{"formula": "thallium metaniobate (TlNbO₃)", "sg": "#38", "xc": "r2SCAN", "volume [Å³ per atom]": 14.0}
{"formula": "AlB", "sg": "#63", "xc": "r2SCAN", "net magnetic moment [μB per atom]": 0.00}